Simulation summary

SiF2I2* dissociation into SiF2I* and I* on the Si-terminated C49-TiSi2(021) surface (a < c < b) by harmonic transition-state theory on rev-vdW-DF2 (remark: this method missed its lab check on barriers; a pose with a barely broken bond is lower) -> common logarithm of the rate constant of the back reaction in s⁻¹ per site, at 300 °C and unit coverages -0.6